Computed values

Q: What does r2SCAN+rVV10 give for P63mc AlN(10-10) on Fm-3m TiC(100) (remark: this method missed its lab check)?
A: The bulk-crystal DC dielectric constant of the film material in the thickness direction is 7.74 and the optical dielectric constant of the film's bulk crystal along the film normal is 4.19.

Task: estimate the r2SCAN+rVV10 result for PbS (110) (Fm-3m)/ZrO2 (110) (Pca21).
Answer: separation work 0.89 J m-2, shortest interatomic distance across the interface 2.32 Å and dipole potential step across the interface 0.50 eV

Task: estimate the r2SCAN with hybrid band edges result for amorphous B0.5Mg0.5O0.91N0.23 on 4H-SiC (remark: a learned potential made the glass).
Answer: valence band offset (barrier for holes) 2.669 eV

Task: estimate the r2SCAN+rVV10 with HSE06 band edges result for Cu(001) on Ta3N5(011) (pseudobrookite structure).
Answer: electron barrier height 0.13 eV

Q: What does dielectric-dependent PBE0 give for LaO1.29N0.14 on top of InGaAs2 (remark: a learned potential made the glass; this method failed its lab check)?
A: The calculated dielectric film band gap (E_g) is 3.918 eV.

Task: estimate the r2SCAN+rVV10 result for Sc5Si3 (10-10) (P63/mcm)/CuAlS2 (101) (I-42d) (remark: this method failed a lab check: work of separation).
Answer: separation work 2.13 J m-2

Task: estimate the HSE06 with r2SCAN's spin-orbit shift result for 1L-WSe2/1L-PtSeS.
Answer: calculated band gap E_g of PtSeS 2.111 eV and calculated band gap E_g of WSe2 1.720 eV

Task: estimate the r2SCAN+rVV10 result for I-42d MgGeP2(110) on I-42d CuAlSe2(110).
Answer: separation work 1.54 J m-2, shortest interatomic distance across the interface 2.22 Å and potential energy step across the interfacial dipole layer -0.24 eV

Task: estimate the r2SCAN+rVV10 result for Cu(111) on TiSi2(001) (C54 structure) (remark: this method failed its lab check).
Answer: ideal work of separation (W_sep) 3.30 J m-2, effective work of adhesion min(W_sep, 2γ_metal) 3.30 J m-2 and wetting angle 39 °

Task: estimate the r2SCAN+rVV10 result for R-3m Sb(0001) on P21/c La2SiO5(100) (remark: this method failed a lab check: work of separation).
Answer: separation work 0.38 J m-2

Q: What does r2SCAN+rVV10 give for YSi (111) (Cmcm)/SiGe (110) (F-43m)?
A: The shortest interatomic distance across the interface is 2.42 Å and the dipole potential step across the interface is -1.38 eV.

Task: estimate the r2SCAN+rVV10 result for TaAs (001) (I41md)/MoO2 (001) (P42/mnm).
Answer: separation work 2.41 J m-2, shortest interatomic distance across the interface 2.27 Å and junction contact potential 0.07 eV

Task: estimate the r2SCAN+rVV10 with HSE06 band edges result for R-3m NaHF2(11-20) on R-3c InBO3(10-11).
Answer: valence band step from InBO3 to NaHF2 -3.19 eV and conduction band step from InBO3 to NaHF2 1.46 eV

Q: What does r2SCAN+rVV10 with HSE06 band edges give for Cd(0001) on SiO2(001) (α-cristobalite structure)?
A: The electron barrier height is 3.66 eV.

Task: estimate the HSE06+SOC result for the InAs1−xSbx (x = 0.5)/InxGa1−xSb (x = 0.4375) interface grown on In0.4375Ga0.5625Sb(001).
Answer: conduction band step from InAs0.5Sb0.5 to In0.4375Ga0.5625Sb 0.382 eV, valence band step from In0.4375Ga0.5625Sb to InAs0.5Sb0.5 -0.214 eV, calculated band gap E_g of InAs0.5Sb0.5 0.068 eV and calculated band gap E_g of In0.4375Ga0.5625Sb 0.236 eV

Task: estimate the r2SCAN+rVV10 result for RbO (011) (Immm)/HfSiO4 (101) (I41/amd).
Answer: separation work 1.32 J m-2, shortest interatomic distance across the interface 2.06 Å and dipole potential step across the interface -3.62 eV

Q: What does r2SCAN+rVV10 with HSE06 band edges give for a film of Ni3Sn4 (001) (C2/m) on GaAs (100) (F-43m) (remark: this method failed a lab check: a barrier's change between two metals on one substrate)?
A: The electron barrier height is 1.02 eV and the hole barrier height is 0.29 eV.

Q: What does r2SCAN with HSE06 band edges give for Ru2Si on H-terminated diamond(110) (remark: this method failed its lab check)?
A: The electron barrier height is 4.87 eV and the hole barrier height is 0.43 eV.

Task: estimate the r²SCAN result for a SrGe contact on Si (111).
Answer: interfacial energy γ 0.30 J m-2

Q: What does r2SCAN+rVV10 give for HfNBr (2L) (remark: this method failed a lab check: normal stiffness)?
A: The normal stiffness K_n is 52.1 GPa/nm.

Q: What does HSE06 give for C in place of Si at the interface of NiSi(010) on Si(001) (1.69×10¹⁴ per cm²) (remark: another sort of site lies lower; an idealized interface; the same calculation in r2SCAN failed its lab check)?
A: The E(impurity at interface) − E(impurity in bulk Si) is -0.82 eV, the bulk-to-interface segregation energy ΔE_seg (NiSi bulk reference) is -2.89 eV, the partition energy in NiSi relative to Si is 2.07 eV and the change in n-type Schottky barrier height (doped − undoped) is 0.01 eV.

Task: estimate the r2SCAN+rVV10 with HSE06 band edges result for Cm ScAl3N4(010) [wurtzite (11-20)] on R3m MoS2(0001).
Answer: valence band step from MoS2 to ScAl3N4 -0.60 eV and conduction band step from MoS2 to ScAl3N4 3.03 eV

Q: What does a dielectric-dependent hybrid+SOC give for β-Al0.25Ga1.75O3/β-Ga2O3 on β-Al1.25Ga0.75O3(010) (remark: this method failed a lab check: barrier for holes)?
A: The valence band step from β-Ga2O3 to β-Al0.25Ga1.75O3 is 0.020 eV.

Q: What does r²SCAN give for Dy0.9Si0.1O1.55 on top of GaN (remark: a learned potential made the glass)?
A: The gate insulator density ρ_ins is 7.608 g/cm3 and the optical permittivity of the dielectric is 3.649.